Simulation summary

Task: estimate the r²SCAN result for Ba$_3$Ag$_2$Si$_4$ [C2/m].
Answer: states at the Fermi level per eV per atom of its element (Ba 5d) 0.67, states at the Fermi level per eV per atom of its element (Ag 4d) 0.080 and states at the Fermi level per eV per atom of its element (Si 3p) 0.58

Q: What does r²SCAN give for CaCoP [C2/m]?
A: The states at the Fermi level per eV per atom of its element (Ca 3d) is 0.16, the states at the Fermi level per eV per atom of its element (Co 3d) is 0.75 and the states at the Fermi level per eV per atom of its element (P 3p) is 0.26.

Task: estimate the r²SCAN result for Ba3Pd7B2 [R-3m].
Answer: states at the Fermi level per eV per atom of its element (Ba 5d) 0.25, states at the Fermi level per eV per atom of its element (Pd 4d) 0.15 and states at the Fermi level per eV per atom of its element (B 2p) 0.41

Task: estimate the r²SCAN result for FrAm2F8 [C2/m].
Answer: states at the Fermi level per eV per atom of its element (Am 6d) 0.026, states at the Fermi level per eV per atom of its element (Am 5f) 4.37 and states at the Fermi level per eV per atom of its element (F 2p) 0.12

Task: estimate the r²SCAN result for Zr$_4$PtZn [I422].
Answer: states at the Fermi level per eV per atom of its element (Zr 4d) 1.02, states at the Fermi level per eV per atom of its element (Pt 5d) 0.17 and states at the Fermi level per eV per atom of its element (Zn 3d) 0.024

Task: estimate the r²SCAN result for CaCeCuS$_4$ [P2$_1$/m].
Answer: states at the Fermi level per eV per atom of its element (Ca 3d) 0.009, states at the Fermi level per eV per atom of its element (Ce 5d) 0.032, states at the Fermi level per eV per atom of its element (Ce 4f) 2.20, states at the Fermi level per eV per atom of its element (Cu 3d) 0.085 and states at the Fermi level per eV per atom of its element (S 3p) 0.078

Q: What does r²SCAN+U give for Bi$_5$Cu$_2$O$_{12}$ [C2/m]?
A: The states at the Fermi level per eV per atom of its element (Bi 6s) is 0.15, the states at the Fermi level per eV per atom of its element (Bi 6p) is 0.026, the states at the Fermi level per eV per atom of its element (Cu 3d) is 0.11 and the states at the Fermi level per eV per atom of its element (O 2p) is 0.24.

Task: estimate the r²SCAN result for Y6Rh2C [P21/c].
Answer: states at the Fermi level per eV per atom of its element (Y 4d) 0.69, states at the Fermi level per eV per atom of its element (Rh 4d) 0.23 and states at the Fermi level per eV per atom of its element (C 2p) 0.15

Task: estimate the r²SCAN result for Cr3RhN [Pm-3m].
Answer: states at the Fermi level per eV per atom of its element (Cr 3d) 0.81, states at the Fermi level per eV per atom of its element (Rh 4d) 0.69 and states at the Fermi level per eV per atom of its element (N 2p) 0.064

Task: estimate the r²SCAN result for YNi6Ga6 [Immm].
Answer: states at the Fermi level per eV per atom of its element (Y 4d) 0.54, states at the Fermi level per eV per atom of its element (Ni 3d) 0.69, states at the Fermi level per eV per atom of its element (Ga 4s) 0.039 and states at the Fermi level per eV per atom of its element (Ga 4p) 0.36

Task: estimate the r²SCAN result for Rh$_9$Ir$_2$Pd [P4/mmm].
Answer: states at the Fermi level per eV per atom of its element (Rh 4d) 1.15, states at the Fermi level per eV per atom of its element (Ir 5d) 1.08 and states at the Fermi level per eV per atom of its element (Pd 4d) 0.77

Task: estimate the r²SCAN result for ZrMnNi$_6$ [P4/mmm].
Answer: states at the Fermi level per eV per atom of its element (Zr 4d) 0.20, states at the Fermi level per eV per atom of its element (Mn 3d) 0.19 and states at the Fermi level per eV per atom of its element (Ni 3d) 0.57

Q: What does r²SCAN give for Y$_4$Mg$_3$Al [R-3m]?
A: The states at the Fermi level per eV per atom of its element (Y 4d) is 1.33 and the states at the Fermi level per eV per atom of its element (Al 3p) is 0.33.

Task: estimate the r²SCAN result for Y$_2$NiRhGa$_4$ [Amm2].
Answer: states at the Fermi level per eV per atom of its element (Y 4d) 0.71, states at the Fermi level per eV per atom of its element (Ni 3d) 0.43, states at the Fermi level per eV per atom of its element (Rh 4d) 0.40, states at the Fermi level per eV per atom of its element (Ga 4s) 0.038 and states at the Fermi level per eV per atom of its element (Ga 4p) 0.37

Q: What does r²SCAN give for CaNiPtSi2 [I-4m2]?
A: The states at the Fermi level per eV per atom of its element (Ca 3d) is 0.35, the states at the Fermi level per eV per atom of its element (Ni 3d) is 0.79, the states at the Fermi level per eV per atom of its element (Pt 5d) is 0.44 and the states at the Fermi level per eV per atom of its element (Si 3p) is 0.40.

Task: estimate the r²SCAN result for AgZn$_8$ [C2/m].
Answer: states at the Fermi level per eV per atom of its element (Ag 4d) 0.040 and states at the Fermi level per eV per atom of its element (Zn 3d) 0.006